Simulation summary

InTe (C2/m, monoclinic), keeping the InSe lattice by PBE+D3(BJ) → mean nearest-neighbour distance 2.773 Å, mean Te-site bond distance (CN = 3) 2.837 Å
TiSn3S3Se5 (P3m1), +1% biaxial strain in the (0001) plane, other dimensions held by PBE+D3(BJ) → mean nearest-neighbour distance 2.627 Å, minimum first-shell distance around Sn 2.609 Å, longest center-to-vertex distance in the Sn coordination polyhedron 2.705 Å
InGaAlAs3 (P3m1), on the lattice of InGaAlP3 by DFT (PBEsol) → mean nearest-neighbour distance 2.391 Å, mean As-site bond distance (CN = 4) 2.426 Å
PtTaS3Se, nanosheet, strained -1% along both in-plane axes by DFT (PBEsol) → mean nearest-neighbour distance 2.414 Å, thickness t measured between outermost atomic centres 3.280 Å, minimum first-shell distance around Ta 2.330 Å, longest center-to-vertex distance in the Ta coordination polyhedron 2.941 Å
PtPdZrHfSi2 (Pmc21, orthorhombic), biaxially strained by +1.6% in the (010) plane, cell otherwise fixed by DFT (PBEsol) → mean nearest-neighbour distance 2.578 Å, minimum first-shell distance around Pd 2.476 Å, longest center-to-vertex distance in the Pd coordination polyhedron 3.112 Å
MnLiAsO4 (I-4, tetragonal), +1.6% strain along [001], no Poisson relaxation by DFT (PBE) → mean nearest-neighbour distance 1.824 Å, minimum first-shell distance around O 1.729 Å, longest center-to-vertex distance in the O coordination polyhedron 1.729 Å
FePSe3 (R-3, rhombohedral), biaxially strained by -1.5% in the (0001) plane, cell otherwise fixed by PBE+D3(BJ) (remark: doubtful) → mean nearest-neighbour distance 2.289 Å, minimum first-shell distance around Fe 2.366 Å, longest center-to-vertex distance in the Fe coordination polyhedron 2.384 Å
Si4GeC3 (P-43m, cubic), +1% strain along [111], no Poisson relaxation by DFT (PBE) → mean nearest-neighbour distance 2.013 Å, minimum first-shell distance around Ge 2.229 Å, longest center-to-vertex distance in the Ge coordination polyhedron 2.234 Å
TiN (Fm-3m), on the lattice of ZrN by DFT (PBEsol) → mean nearest-neighbour distance 2.277 Å, mean Ti-site bond distance (CN = 6) 2.277 Å
WNbSSe3 (P3m1, trigonal), biaxially strained by +3% in the (0001) plane, cell otherwise fixed by PBE+D3(BJ) → mean nearest-neighbour distance 2.541 Å, minimum first-shell distance around S 2.475 Å, longest center-to-vertex distance in the S coordination polyhedron 2.475 Å
ordered W0.75Mo0.25S2 (P-6m2, hexagonal), biaxially strained by -2.25% in the (0001) plane, cell otherwise fixed by PBE+D3(BJ) → mean nearest-neighbour distance 2.391 Å, minimum first-shell distance around S 2.385 Å, longest center-to-vertex distance in the S coordination polyhedron 2.393 Å
TaSe2 (P63/mmc), on the lattice of TaS2 by PBE+D3(BJ) → mean nearest-neighbour distance 2.554 Å, mean Se-site bond distance (CN = 3) 2.554 Å
In3As2Sb (P3m1, trigonal), applied [1-100]–[0001] shear of +3.6% by DFT (PBEsol) → mean nearest-neighbour distance 2.677 Å, minimum first-shell distance around As 2.633 Å, longest center-to-vertex distance in the As coordination polyhedron 2.683 Å
Ni4GeSi3 (R3), -3.6% biaxial strain in the (0001) plane, other dimensions held by DFT (PBE) → mean nearest-neighbour distance 2.328 Å, minimum first-shell distance around Ge 2.410 Å, longest center-to-vertex distance in the Ge coordination polyhedron 2.442 Å
SbInSe2Te, nanosheet, strained +1% along both in-plane axes by DFT (PBEsol) → mean nearest-neighbour distance 2.844 Å, thickness t measured between outermost atomic centres 6.541 Å, minimum first-shell distance around Sb 2.801 Å, longest center-to-vertex distance in the Sb coordination polyhedron 2.986 Å
NiSn (Pnma), -2.25% uniaxial strain along [001], other dimensions held by DFT (PBEsol) → mean nearest-neighbour distance 2.521 Å, minimum first-shell distance around Sn 2.521 Å, longest center-to-vertex distance in the Sn coordination polyhedron 2.664 Å
YBi2FeO6 (R3), on the lattice of LaBi2FeO6 by DFT (PBE) → mean nearest-neighbour distance 2.131 Å, mean Y-site bond distance (CN = 6) 2.304 Å
Al6PAs5 (Pm), -4.5% biaxial strain in the (001) plane, other dimensions held by r2SCAN meta-GGA → mean nearest-neighbour distance 2.354 Å, minimum first-shell distance around Al 2.315 Å, longest center-to-vertex distance in the Al coordination polyhedron 2.408 Å
tetragonal ZnF2 by DFT (PBE) (remark: doubtful) → mean nearest-neighbour distance 2.062 Å
BaSr2Ti2SnO9 (P3m1), +3% biaxial strain in the (11-20) plane, other dimensions held by DFT (PBE) → mean nearest-neighbour distance 2.110 Å, minimum first-shell distance around Ba 2.840 Å, longest center-to-vertex distance in the Ba coordination polyhedron 3.138 Å
CuAuY2Sb4 (P-4m2, tetragonal), biaxially strained by +3% in the (001) plane, cell otherwise fixed by DFT (PBEsol) → mean nearest-neighbour distance 2.980 Å, minimum first-shell distance around Cu 2.784 Å, longest center-to-vertex distance in the Cu coordination polyhedron 3.314 Å
Fe5B2Si (I4/mcm), on the lattice of Mo5B2Si by DFT (PBEsol) → mean nearest-neighbour distance 2.210 Å, d_avg (Fe site to first-shell neighbours) 2.531 Å
PtRb2C2 (P-3m1, trigonal), keeping the K2PtC2 lattice by DFT (PBE) → mean nearest-neighbour distance 2.124 Å, mean Rb-site bond distance (CN = 3) 3.052 Å
Ni3Co2Fe4Mn (P4mm, tetragonal), keeping the MnFe4Pd2Ni3 lattice by DFT (PBE) → mean nearest-neighbour distance 2.579 Å, mean Co-site bond distance (CN = 12) 2.593 Å
Mn2Cd2SeTe3 (Cm, monoclinic), biaxially strained by +4.5% in the (001) plane, cell otherwise fixed by DFT (PBEsol) → mean nearest-neighbour distance 2.704 Å, minimum first-shell distance around Cd 2.708 Å, longest center-to-vertex distance in the Cd coordination polyhedron 2.898 Å
Pd2PtFe9 (Cmmm, orthorhombic), applied [100]–[010] shear of +5.4% by DFT (PBEsol) → mean nearest-neighbour distance 2.563 Å, minimum first-shell distance around Pt 2.570 Å, longest center-to-vertex distance in the Pt coordination polyhedron 2.638 Å
Ta2ZrHfO8 (P-4m2, tetragonal), keeping the HfZrTi2O8 lattice by DFT (PBE) → mean nearest-neighbour distance 2.039 Å, mean Ta-site bond distance (CN = 4) 2.024 Å
NbOBrI, nanosheet by DFT (PBE) (remark: doubtful) → mean nearest-neighbour distance 2.283 Å
zinc-blende CdS, +2% strain along [111], no Poisson relaxation by DFT (PBE) → mean nearest-neighbour distance 2.576 Å, minimum first-shell distance around S 2.576 Å, longest center-to-vertex distance in the S coordination polyhedron 2.587 Å
Zn2NiPd (Pmmm, orthorhombic), applied [100]–[001] shear of +3.6% by DFT (PBE) → mean nearest-neighbour distance 2.548 Å, minimum first-shell distance around Pd 2.623 Å, longest center-to-vertex distance in the Pd coordination polyhedron 2.830 Å
wurtzite GaAs, applied [11-20]–[1-100] shear of +4.5% by r2SCAN meta-GGA → mean nearest-neighbour distance 2.436 Å, minimum first-shell distance around As 2.436 Å, longest center-to-vertex distance in the As coordination polyhedron 2.470 Å
Pb6S5Se (P-3m1, trigonal), biaxially strained by +4.5% in the (0001) plane, cell otherwise fixed by DFT (PBE) → mean nearest-neighbour distance 3.106 Å, minimum first-shell distance around Se 3.174 Å, longest center-to-vertex distance in the Se coordination polyhedron 3.174 Å